Calculated properties

DFT (PBEsol) run on AsAuO2 (P21/m, #11), +1.6% (001) biaxial strain, out-of-plane dimension fixed finished: ΔE vs. the undeformed cell = 2.164 meV/atom, average in-plane stress (tensile positive) = 1.420 GPa
PET-MAD-S 1.6 (machine-learned potential) run on KLi2F3 (Immm), -0.8% biaxial strain in the (010) plane finished: ΔE vs. the undeformed cell = 0.425 meV/atom, average in-plane stress (tensile positive) = -0.746 GPa